Calculated properties

r²SCAN+rVV10 run on a 6-atom Ni cluster on bare θ-TaN(0001), ending in Ta, unreacted with the surface (remark: this method missed its lab check; the program warned about an electronic state; the slab's magnetism may be an artefact) finished: energy of the heaped or upright form less the flat-lying form = 2.05 eV
GGA-PBEsol run on a 4-atom Bi cluster on bare AlN(10-10), unreacted with the surface (remark: the same calculation in r2SCAN+rVV10 missed its lab check) finished: energy of the heaped or upright form less the flat-lying form = 0.76 eV
GGA-PBEsol run on graphene with an adsorbed Ag_6 cluster, before reaction with the surface (remark: the same calculation in r2SCAN+rVV10 missed its lab check) finished: energy of the heaped or upright form less the flat-lying form = 0.14 eV
r²SCAN+rVV10 run on Pt_4 on clean TiN(100), before reaction with the surface (remark: this method missed its lab check; a larger cell may hold a lower, longer shape) finished: energy of the heaped or upright form less the flat-lying form = -0.41 eV
rev-vdW-DF2 run on Ta_2 cluster supported on a MoS2 monolayer, before reaction with the surface (remark: the same calculation in r2SCAN+rVV10 missed its lab check; a much lower form may have been missed; rests on an intact structure that is metastable against reacting with the surface; the heaped form may be barely stable, or a saddle) finished: energy of the heaped or upright form less the flat-lying form = 1.32 eV
HSE06+D3(BJ)//r²SCAN+rVV10 run on clean α-Al2O3(0001) surface with an adsorbed Au_2 cluster, before reaction with the surface (remark: the same calculation in r2SCAN+rVV10 missed its lab check; the flat form isn't level) finished: energy of the heaped or upright form less the flat-lying form = 0.51 eV
GGA-PBEsol run on a 2-atom Au cluster on Ru(0001), with a quarter layer of O in hcp hollows (2×2), unreacted with the surface (remark: the same calculation in r2SCAN+rVV10 missed its lab check) finished: energy of the heaped or upright form less the flat-lying form = 1.19 eV
r²SCAN+rVV10 run on Ru_6 on clean ZrN(100), before reaction with the surface (remark: this method missed its lab check; the flat form isn't level) finished: energy of the heaped or upright form less the flat-lying form = -1.01 eV
HSE06+D3(BJ)//r²SCAN+rVV10 run on Ni_4 adsorbed on F-covered α-cristobalite SiO2(101) (4.9 F/nm²), before reaction with the surface (remark: the same calculation in r2SCAN+rVV10 missed its lab check; the program warned about an electronic state) finished: energy of the heaped or upright form less the flat-lying form = -0.50 eV
GGA-PBEsol run on Bi5 cluster on H-terminated Si(111) (one H per top Si atom), before reaction with the surface (remark: the same calculation in r2SCAN+rVV10 missed its lab check) finished: energy of the heaped or upright form less the flat-lying form = -1.14 eV
r²SCAN+rVV10 run on 5-atom Pt cluster on the Cu(100) surface, before reaction with the surface (remark: this method missed its lab check; a larger cell may hold a lower, longer shape) finished: energy of the heaped or upright form less the flat-lying form = 1.59 eV
r²SCAN+rVV10 run on 6-atom Ir cluster on the W(110) surface, before reaction with the surface (remark: this method missed its lab check) finished: energy of the heaped or upright form less the flat-lying form = 3.62 eV
rev-vdW-DF2 run on Ta_5 on clean MgO(100), before reaction with the surface (remark: the same calculation in r2SCAN+rVV10 missed its lab check; the program warned about an electronic state; the flat form isn't level) finished: energy of the heaped or upright form less the flat-lying form = -2.36 eV
r²SCAN+rVV10 run on a 5-atom Pt cluster on monolayer WSe2, unreacted with the surface (remark: this method missed its lab check; the flat form may be barely stable, or a saddle) finished: energy of the heaped or upright form less the flat-lying form = -1.40 eV
r²SCAN+rVV10 run on Rh_6 on clean RuAl(110), before reaction with the surface (remark: this method missed its lab check; a larger cell may hold a lower, longer shape; the slab's magnetism may be an artefact) finished: energy of the heaped or upright form less the flat-lying form = 1.23 eV
GGA-PBEsol run on 6-atom Au cluster on the Ta(110) surface, before reaction with the surface (remark: the same calculation in r2SCAN+rVV10 missed its lab check) finished: energy of the heaped or upright form less the flat-lying form = 1.61 eV
r²SCAN+rVV10 run on cluster of 4 Mo atoms on the clean β-Mo2N(001) surface, before reaction with the surface (remark: this method missed its lab check; the slab's magnetism may be an artefact) finished: energy of the heaped or upright form less the flat-lying form = 1.80 eV
rev-vdW-DF2 run on a 4-atom Al cluster on monolayer h-BN, unreacted with the surface (remark: the same calculation in r2SCAN+rVV10 missed its lab check) finished: energy of the heaped or upright form less the flat-lying form = -0.01 eV
HSE06+D3(BJ)//r²SCAN+rVV10 run on a 4-atom Ru cluster on bare β-Si3N4(0001), unreacted with the surface (remark: the same calculation in r2SCAN+rVV10 missed its lab check; the surface is metastable, as it has a lower form) finished: energy of the heaped or upright form less the flat-lying form = 0.71 eV